DFT results

Formula & Space group & Functional & DOS near EF (about ±0.4 eV) [states/eV per atom] \\
\hline
Y2Zn17 & R-3m & SCAN & 0.209 \\